Simulation summary

An Al atom occupying a Ga lattice site in Y2GaSnGe [P21/m] (1 out of 6) was studied in HSE, where its electronic density of states near the Fermi level (within about 0.4 eV) equals 0.411 states/eV per atom. A neutral In vacancy in Ba2InGa3 [Fmmm] (24-atom cell) was studied in optB88-vdW, where its electronic density of states near the Fermi level (within about 0.4 eV) equals 0.638 states/eV per atom. Within r²SCAN, a Zn atom occupying a Ga lattice site in YCu3Ga2 [P6/mmm] (1 out of 12) is found to have an electronic density of states near the Fermi level (within about 0.4 eV) of 0.437 states/eV per atom. Co on a lattice site in bcc vanadium (1 out of 32) was studied in BEEF-vdW, where its electronic density of states near the Fermi level (within about 0.4 eV) equals 1.574 states/eV per atom. Within r²SCAN, a neutral S self-interstitial in InGaS2 [I4/mcm] (supercell of 32 atoms) is found to have an electronic density of states near the Fermi level (within about 0.4 eV) of 0.097 states/eV per atom. Neutral Sn on the Nb site (14-fold site) in Nb4Sn3 [I4/mmm] (supercell of 35 atoms) was studied in HISS, where its electronic density of states near the Fermi level (within about 0.4 eV) equals 0.360 states/eV per atom. Zr4GaC2 [Cmcm] was studied in MS-PBEl, where its electronic density of states near the Fermi level (within about 0.4 eV) equals 0.490 states/eV per atom. A La atom occupying an Y lattice site in Y2CuGeBi [P63/mmc] (1 out of 12) was studied in r²SCAN, where its electronic density of states near the Fermi level (within about 0.4 eV) equals 0.227 states/eV per atom. Pt substituting for Nb (11-fold site) in Nb5Si3 [Fmmm] (1 in 20) was studied in TM, where its electronic density of states near the Fermi level (within about 0.4 eV) equals 0.434 states/eV per atom. A neutral Zr vacancy (20-fold site) in ZrCuAl2 [C2/m] (supercell of 36 atoms) was studied in r²SCAN+rVV10, where its electronic density of states near the Fermi level (within about 0.4 eV) equals 0.333 states/eV per atom. A Co atom occupying a Ga lattice site in L12 Fe3Ga [Pm-3m] (1 out of 8) was studied in r²SCAN, where its electronic density of states near the Fermi level (within about 0.4 eV) equals 0.551 states/eV per atom, its spin polarisation of the electronic states near the Fermi level equals -53.77 %, its cell spin magnetic moment equals 61.6 μB and its largest local spin magnetic moment μ_spin equals 2.676 μB. Within GGA-PBEsol, neutral Co on the Pd site in Co3PdNi2 [P-6m2] (supercell of 54 atoms) is found to have an electronic density of states near the Fermi level (within about 0.4 eV) of 1.113 states/eV per atom, a spin polarisation of the electronic states near the Fermi level of -69.02 %, a cell spin magnetic moment of 62.01 μB and a largest local spin magnetic moment μ_spin of 1.794 μB. Within LAK, a P atom occupying a C lattice site (site 1 of 2) in Nb4GaC3 [P63/mmc] (16.7% P substitution) is found to have an electronic density of states near the Fermi level (within about 0.4 eV) of 0.404 states/eV per atom. Ga substituting for Al (next to 2 Al, 4 B and 8 Ru) in Ru4Al3B2 [P4/mmm] (1 in 12) was studied in r²SCAN, where its electronic density of states near the Fermi level (within about 0.4 eV) equals 0.264 states/eV per atom. Within r²SCAN, WTi2C2Si [P3m1] is found to have an electronic density of states near the Fermi level (within about 0.4 eV) of 0.377 states/eV per atom. CaMgAl4 [F-43m] was studied in AM05, where its electronic density of states near the Fermi level (within about 0.4 eV) equals 0.539 states/eV per atom.